DFT (LDA) run on monoclinic Ga2AlAs3 (C2, #5) finished: wavenumber of the lowest-lying optical phonon at the Brillouin zone centre (negative if imaginary) = 75.94 cm^-1
PET-OMat-S (machine-learned potential) run on monoclinic Hf3Ti5Si8 (Pm, #6) finished: heat of formation = -0.78 eV per atom
DFT (r2SCAN) run on (100)-oriented orthorhombic CoVO4 surface (Cmcm, #63), 8.1 Å film finished: electron affinity χ = 6.04 eV
DFT-PBEsol run on Mg2Zn3SSe4 (R3m) finished: Debye characteristic temperature from elastic data = 262.2 K
GW (G0W0 from PBEsol) run on La3CuSnS7 (P63), Ag substituting for Cu, 1 in 4 finished: calculated widest band gap in the vicinity of the Fermi level = 3.042 eV, calculated gap between the highest occupied and lowest unoccupied levels = 3.042 eV
hybrid DFT (HSE06) run on tetragonal K3MnH5 (I4/mcm, #140), neutral H vacancy (VH) (1-fold site), 36-atom cell (remark: not the ground state) finished: calculated widest band gap in the vicinity of the Fermi level = 2.030 eV, calculated gap between the highest occupied and lowest unoccupied levels = 1.468 eV, total magnetization of the cell = 19 μB, maximum site-projected spin moment = 3.751 μB
HSEsol+SOC run on (010)-oriented monoclinic ScBiO3 surface (P2_1/c, #14), 11.1 Å film finished: electron affinity χ = 3.32 eV
DFT (r2SCAN) run on rhombohedral Pb2AlTaO6 (R-3, #148), neutral Ta-on-Pb antisite (TaPb), 40-atom cell finished: calculated widest band gap in the vicinity of the Fermi level = 2.535 eV, calculated gap between the highest occupied and lowest unoccupied levels = 0.396 eV